{"compound": "FrCs₃H₄O₄", "space_group": "Cm, No. 8", "method": "HSE", "density [g cm⁻³]": 4.828, "mean NN distance [Å]": 1.658}
{"compound": "MnFe₈Ni₃", "space_group": "Pmmm, No. 47", "system": "at the lattice parameters of MnFe₈Pd₃", "method": "SevenNet-0 (machine-learned potential)", "modulus of rigidity (Hill average) [GPa]": 28.25, "isotropic Young's modulus in the Voigt–Reuss–Hill (VRH) scheme [GPa]": 77.15, "polycrystalline Poisson's ratio ν (Hill average)": 0.365, "v_L (polycrystal) [km/s]": 4.286, "transverse acoustic velocity v_T in polycrystalline form [km/s]": 1.974, "Debye temperature Θ_D from the average sound velocity [K]": 282.1}
{"compound": "Ta₃SnC₄", "space_group": "Pm, No. 6", "method": "PET-OMat-S (machine-learned potential)", "mean atomic volume [Å^3/atom]": 13.8}
{"compound": "ordered ScAl₀.₅In₀.₅Te₃", "space_group": "Cm, No. 8", "method": "MS1", "DOS within ~0.2 eV of E_F [states/eV per atom]": 0.080}
{"compound": "Cd3Mg2Te5", "space_group": "R3m", "system": "+2.4% biaxial strain in the (0001) plane", "method": "r²SCAN", "strain perpendicular to the (0001) plane [%]": -1.877}
{"compound": "BeCu2GeS4", "space_group": "I-4", "system": "-1.5% biaxial strain in the (001) plane", "method": "HSE12s", "lowest photon energy hν with α ≥ 10 μm⁻¹ [eV]": 3.231, "reflectance (589 nm) [%]": 21.76, "589 nm refractive index": 2.749, "k (589 nm)": 0.000, "193 nm refractive index": 2.815, "k (193 nm)": 1.061}
{"compound": "Na₂ZnBr₄", "space_group": "Cmmm, No. 65", "system": "+1% biaxial strain parallel to (001)", "method": "HSE", "calculated lowest direct band-gap energy E_dir [eV]": 4.480, "total energy per atom referenced to zero strain [meV atom⁻¹]": 0.238, "mean in-plane stress σ_∥ (positive = tensile) [GPa]": 0.295}
{"compound": "CoNiSn", "space_group": "P6̄2m, No. 189", "method": "PBEsol+DMFT", "largest long-lived d-shell local moment in the paramagnetic state [Bohr magnetons]": 0.525, "largest unscreened (instantaneous) d-shell local moment [Bohr magnetons]": 1.479, "quasiparticle mass renormalisation": 1.832}
{"compound": "CaLaGaSi", "space_group": "Amm2, No. 38", "method": "HSE", "remark": "without LO-TO splitting", "highest Γ-point phonon frequency [cm-1]": 286}
{"compound": "TiWInC", "space_group": "P6₃mc, No. 186", "method": "SevenNet-0 (machine-learned potential)", "modulus of rigidity (Hill average) [GPa]": 60.35, "isotropic Young's modulus in the Voigt–Reuss–Hill (VRH) scheme [GPa]": 159.7, "C11 [GPa]": 234.2, "C12 [GPa]": 96.60, "C13 [GPa]": 112.7, "C33 [GPa]": 244.4}
{"compound": "CoGa₃", "space_group": "P4₂/mnm, No. 136", "method": "HSE", "DOS within ~0.4 eV of E_F [states/eV per atom]": 0.201}
{"compound": "ordered Ga₂CS₀.₅Se₀.₅", "space_group": "I4̄, No. 82", "method": "r²SCAN", "calculated lowest direct band-gap energy E_dir [eV]": 1.779}
{"compound": "NiCu₂Al₃", "space_group": "P4/mmm, No. 123", "method": "r²SCAN", "DOS within ~0.2 eV of E_F [states/eV per atom]": 0.195}
{"compound": "Y₃HfO", "space_group": "Pm3̄m, No. 221", "method": "LAK", "mean atomic volume [Å^3/atom]": 23.6}
{"compound": "NbMn₈Fe₃", "space_group": "P3m1, No. 156", "method": "GGA-PBEsol", "remark": "doubtful", "E_form [eV atom⁻¹]": 0.02}
{"compound": "Mg₅AgIn", "space_group": "P4/mmm, No. 123", "method": "GAM", "lowest Γ-point phonon frequency excluding acoustic modes (imaginary reported as negative) [cm-1]": 73.51}